Simulation summary

r2SCAN+rVV10 gives Na2ThBr6 (Pnnm, #58) a net moment of 0.0 μB per atom.
r2SCAN+U predicts that La$_5$V$_2$O$_{12}$ (C2, #5) (remark: the magnetic order is undecided) has a net moment of 0.1 μB per atom.